HSE06 predicts that TiBa2O4 (I4/mmm) (on the lattice of Ba2HfO4) has a computed lowest direct bandgap of 3.283 eV.
PBEsol gives NdLaO3 (P3m1) a total magnetic moment per atom of 0.60 μB per atom.
GW (G0W0@PBE) gives Ga3PAs2 (I-4m2) a computed lowest direct bandgap of 1.963 eV.
PET-OMat-S (machine-learned potential) gives NbWS2Se2 (P3m1) (remark: doubtful: it includes the strain energy of another functional's geometry) a heat of formation of -0.78 eV/atom.
PBE+D3(BJ) gives ZnPb3O4 (P4mm) (on the lattice of ZnSn3O4) (remark: doubtful) a harmonic average of the effective mass of holes over crystal directions of 0.916 m₀.
EAM (force field) gives NiPt5Co10 (Pm) a lowest zone-centre optic mode frequency (negative when imaginary) of 65.84 cm⁻¹.
optB88-vdW gives Ge3C5 (Cm) (at 6 GPa) a cell volume per atom of 12.1 Å3/atom.
PBE predicts that GaInS3 (R-3) has a G_Hill of 24.87 GPa, an E_Hill of 67.26 GPa, a C11 of 122.8 GPa, a C12 of 68.89 GPa and a C13 of 44.93 GPa.
PBE+D3(BJ) gives VZr3S8 (P2/m) a cell volume per atom of 20.3 Å3/atom.
PBE predicts that La2FeAlO6 (R-3) has a near-Fermi-level density of states (DOS, window half-width ≈ 0.2 eV) of 0.714 states/eV per atom and a spin polarisation near the Fermi level of -32.28 %.
PBEsol predicts that AgIrRu2 (Pmm2) has a cell volume per atom of 14.3 Å3/atom.
SCAN predicts that Ti2CaSrO6 (Fm-3m) has a cell volume per atom of 11.7 Å3/atom.